Computed values

Q: What does r²SCAN+U give for YFe2O4 (yttrium iron oxide) [C2/m]?
A: The elastic constant (C46) is -5.1 GPa.

Task: estimate the r²SCAN+rVV10 result for C2H3O7PU [P2_1/c].
Answer: elastic constant (C46) -3.6 GPa

Q: What does DFT (r2SCAN) give for VNiPt [Pmmm]?
A: The elastic constant (C44) is 152 GPa, the elastic constant (C55) is 70.4 GPa and the elastic constant (C66) is 154 GPa.

Q: What does r²SCAN+rVV10 give for C15H15FN2OS [Cc]?
A: The elastic constant (C46) is -2.3 GPa.

Task: estimate the DFT (r2SCAN) result for NbZn16 intermetallic [Cmcm].
Answer: elastic constant (C11) 136 GPa, elastic constant (C12) 92.1 GPa, elastic constant (C13) 87.0 GPa, elastic constant (C22) 124 GPa, elastic constant (C23) 68.6 GPa and elastic constant (C33) 171 GPa

Task: estimate the DFT (r2SCAN) result for CaBi6V4O20 [P-1].
Answer: elastic constant (C44) 47.4 GPa, elastic constant (C55) 37.1 GPa, elastic constant (C66) 23.5 GPa, elastic constant (C14) -0.7 GPa, elastic constant (C15) -23.2 GPa and elastic constant (C16) -1.5 GPa

Q: What does DFT (r2SCAN) give for Ta2Mo2C3 [C2/m]?
A: The elastic constant (C44) is 128 GPa, the elastic constant (C55) is 91.8 GPa, the elastic constant (C66) is 216 GPa, the elastic constant (C15) is 51.9 GPa, the elastic constant (C25) is 20.3 GPa and the elastic constant (C35) is 45.0 GPa.

Q: What does DFT (r2SCAN) give for Sc3InP (scandium indium phosphide) [Pm-3m]?
A: The elastic constant (C11) is 202 GPa, the elastic constant (C12) is 13.2 GPa and the elastic constant (C44) is 35.4 GPa.

Q: What does r²SCAN+rVV10 give for Co2PdTe6 (cobalt palladium telluride) [P-31m]?
A: The elastic constant (C11) is 126 GPa, the elastic constant (C12) is 62.2 GPa, the elastic constant (C13) is 35.3 GPa, the elastic constant (C33) is 58.1 GPa, the elastic constant (C44) is 21.6 GPa and the elastic constant (C15) is 10.8 GPa.

Task: estimate the DFT (r2SCAN) result for Ca4Pd5P5 (calcium palladium phosphide) [Cmcm].
Answer: elastic constant (C11) 181 GPa, elastic constant (C12) 110 GPa, elastic constant (C13) 50.7 GPa, elastic constant (C22) 187 GPa, elastic constant (C23) 62.0 GPa and elastic constant (C33) 126 GPa

Q: What does r²SCAN+rVV10 give for GeBr2 [P2_1/c]?
A: The elastic constant (C46) is -1.0 GPa.

Task: estimate the r²SCAN+U+rVV10 result for C4H6MnO5 [Pna2_1].
Answer: elastic constant (C11) 47.5 GPa, elastic constant (C12) 19.2 GPa, elastic constant (C13) 21.2 GPa, elastic constant (C22) 39.5 GPa, elastic constant (C23) 36.0 GPa and elastic constant (C33) 40.1 GPa